Calculated properties

When Ag2 Ge1 S1 Te2(100) (space group Cmc21, orthorhombic) (13.0 Å film) is calculated with DFT-r2SCAN, the electron affinity is 4.46 eV.

When the (100) surface of Ca2AsH (space group P4/nmm) (6.5 Å film) is calculated with DFT-PBEsol, the electron affinity is 1.90 eV.

When K1 Li1 S1(11-20) (space group P63/mmc, hexagonal) (6.2 Å film) is calculated with r²SCAN+D3(BJ)-ATM, the electron affinity is 1.72 eV.

We ran DFT-HSE06 on Ag1 Ba1 Bi1 Sr1(110) (space group F-43m, cubic) (11.5 Å film) and found that its electron affinity is 2.70 eV.

We ran HSE06+D3(BJ) on a two-dimensional crystal of Ba1 F12 V2 (space group P1, triclinic) (1 layer) and found that its electron affinity is 6.62 eV.

We ran DFT-HSE06 on Br1 F3 Pd1 Rb2(110) (space group Amm2, orthorhombic) (5.4 Å film) (remark: doubtful: the cells may differ in a second way, such as a distortion that only some of them made, so their differences needn't come from the stated change) and found that its electron affinity is 2.67 eV.

We ran DFT-r2SCAN on a thin (110)-oriented layer of Ca1 Co1 H6 Li1 (about 9 Å thick) and found that its electron affinity is 2.72 eV.

We ran r²SCAN+D3(BJ) on a neutral S vacancy (site 6 of 7) in a sheet of Nb2Mo3S7Se3 (30-atom cell) (remark: doubtful) and found that its electron affinity is 6.04 eV.

We ran DFT-HSE06 on Al1 Ga2 N3(110) (space group C2221, orthorhombic) (12.7 Å film) and found that its electron affinity is 5.26 eV.

When As1 Ga2 In1 N2(11-20) (space group P3m1, trigonal) (3.6 Å film) is calculated with DFT-PBEsol, the electron affinity is 3.61 eV.

We ran TM on a thin (10-11)-oriented layer of Li2 Na2 Pb1 Sb2 (about 8 Å thick (on the ordered crystal's own axes), with In for the outermost Li) and found that its electron affinity is 3.63 eV.

When cadmium metastannate(010) (space group P21/m, monoclinic) (9.8 Å film) is calculated with DFT-PBEsol, the electron affinity is 5.29 eV.

When the (001) surface of Hg3ZrSe2Br6 (space group P21/c) (20.3 Å film) is calculated with DFT-PBEsol, the electron affinity is 4.57 eV.

We ran DFT-HSE06 on Pb1 Te2(100) (space group I4/mcm, tetragonal) (13.8 Å film) and found that its electron affinity is 4.56 eV.

We ran DFT-r2SCAN on Al4 As3 Ga1 P2(11-20) (space group R3m, rhombohedral) (5.9 Å film) and found that its electron affinity is 4.97 eV.

We ran HISS on a neutral Hf vacancy (site 2 of 3) in a sheet of Hf3TiS5Se3 (36-atom cell) (remark: doubtful) and found that its electron affinity is 4.91 eV.

We ran DFT (LDA) on Au1 Ga1 Se2(010) (space group Pna21, orthorhombic) (12.8 Å film) and found that its electron affinity is 4.28 eV.

When As5 Ga1 In4(100) (space group I-4, tetragonal) (19.0 Å film) is calculated with DFT (LDA), the electron affinity is 4.07 eV.

We ran HSEsol on the (010) surface of InGa2AsSb2 (space group Cm) (4.3 Å film) and found that its electron affinity is 3.63 eV.

When Ba2 Ir3 O8(110) (space group C2/m, monoclinic) (11.1 Å film) is calculated with r²SCAN+D3(BJ)-ATM, the electron affinity is 3.45 eV.

We ran WC on a (100) film of TlHBr2 (about 7 Å thick (on the ordered crystal's own axes), with Cl for the outermost Br) and found that its electron affinity is 3.34 eV.

We ran rVV10 on a two-dimensional crystal of Cl1 Hg1 Te1 (space group P-1, triclinic) (4 layers) and found that its electron affinity is 4.96 eV.

We ran DFT-HSE06 on Au1 C2 Na1(110) (space group P4/mmm, tetragonal) (13.1 Å film) and found that its electron affinity is 3.80 eV.

When the (11-20) surface of CsRbAuCl (space group R3m) (7.2 Å film) is calculated with DFT-r2SCAN, the electron affinity is 1.51 eV.

When Bi2 O6 Zn1(11-20) (space group P-31m, trigonal) (10.9 Å film) is calculated with vdW-DF2, the electron affinity is 7.44 eV.

We ran SCAN+rVV10 on diamond cubic tin(311) (9.9 Å film, hydrogen-capped) and found that its electron affinity is 4.24 eV.

We ran DFT-PBEsol on Cd4 S3 Se1(010) (space group Pmn21, orthorhombic) (14.4 Å film) and found that its electron affinity is 4.61 eV.

When a two-dimensional crystal of Cr1 P1 S3 Te1 (space group C2/m, monoclinic) (1 layer) is calculated with rVV10, the electron affinity is 5.42 eV.

When Be1 Mg1 O4 Zn2(100) (space group I-42m, tetragonal) (4.4 Å film) is calculated with DFT-PBEsol, the electron affinity is 5.11 eV.

We ran r²SCAN+rVV10 on Al2 Ge1 Se1(110) (space group I-42d, tetragonal) (10.1 Å film) and found that its electron affinity is 4.45 eV.

When barium zincate(100) (space group Pnma, orthorhombic) (6.0 Å film) is calculated with PBEsol+D3(BJ), the electron affinity is 0.65 eV.

When the (100) surface of BaGeO3 (space group P212121) (4.6 Å film) is calculated with DFT-r2SCAN, the electron affinity is 1.41 eV.